First-principles data

1. near-interface dangling-bond defect on a Si atom bonded to three O atoms, in SiO2 on (001) silicon (model 3), 3.6 Å deep in a-SiO2, measured from interface 2: r2SCAN (remark: one site in one model; shallow levels aren't counted) stable charge across the gap of Si 0.00 e
2. interstitial O near the interface of HfO2/SiO2 on Si(001), 0.8 Å into the Si from interface 1, the upper (001) face of Si against SiO2, bonded to 2 Si at charge 0: HSE06 (remark: one site in one model; shallow levels aren't counted) stable charge across the gap of Si 0.00 e
3. N dangling bond (backed by two Si) with Se in place of the N near the interface of Si4O5N2 on Si(001), 4.5 Å deep in a-Si4O5N2, measured from interface 2: r2SCAN (remark: one site in one model; shallow levels aren't counted) stable charge across the gap of Si 0.00 e